{"compound": "PbCuO2", "space_group": "#74", "method": "r²SCAN", "cell volume per atom [Å^3/atom]": 14.2}